Simulation summary

r2SCAN+U with independent particles and r2SCAN+U's gap, at long wavelengths run on cubic Ni₂SiO₄ (space group Fd3̄m) finished: independent-particle birefringence Δn in the long-wavelength limit = 0.005, independent-particle refractive index in the long-wavelength limit = 1.98 [measured: Ni2SiO4 (orthorhombic, Pnma): refractive index 1.976 (at 589 nm, least principal value)]